Q: What does BEEF-vdW on rev-vdW-DF2 geometries give for an ordered monolayer of the phosphonic acid C8H19O3P (R-PO(OH)2 → RPO3* + H2, R = octyl) on pristine (111) facet of Al (areal density 4.84 nm⁻², 1-molecule supercell) (remark: not checked against measurements; a thicker slab binds a little more weakly; the molecules pull a cation off the surface, and may etch it)?
A: The average reaction energy per adsorbate (uncoated surface and gas as reference, negative = favourable) is -4.14 eV.

Q: What does optB88-vdW on rev-vdW-DF2 geometries give for an ordered monolayer of the phosphonic acid C6H6F9O3P (R-PO(OH)2 → RPO3H* + ½ H2, R = 1H,1H,2H,2H-perfluorohexyl) on pristine (111) facet of Au (areal density 2.29 nm⁻², 1-molecule supercell) (remark: not checked against measurements; without the herringbone reconstruction)?
A: The average reaction energy per adsorbate (uncoated surface and gas as reference, negative = favourable) is -1.14 eV.

Q: What does r²SCAN+rVV10 on rev-vdW-DF2 geometries give for an ordered monolayer of the phosphonic acid C11H23O3P (R-PO(OH)2 → RPO3H* + H*, R = undec-10-enyl, H* on a surface anion) on clean rutile TiO₂ (110) surface (areal density 3.49 nm⁻², 2-molecule supercell) (remark: not checked against measurements; sensitive to the slab's thickness; protons moved, so the layer isn't quite the equation's product)?
A: The average reaction energy per adsorbate (uncoated surface and gas as reference, negative = favourable) is -3.41 eV.

Task: estimate the BEEF-vdW on rev-vdW-DF2 geometries result for an ordered monolayer of the thiol C12H26S (R-SH → RS* + H*, R = dodecyl, H* on a surface anion) on bare MgO(100) surface (areal density 3.79 nm⁻², 1-molecule supercell) (remark: not checked against measurements; protons moved, so the layer isn't quite the equation's product).
Answer: average reaction energy per adsorbate (uncoated surface and gas as reference, negative = favourable) -1.10 eV